When an Au_Y center (site 4 of 4) in Ba3Y4O9 (R3) (25% Au-doped) is calculated with LDA, the net spin moment of the cell is 2 μB and the largest spin moment on one atom is 0.770 μB.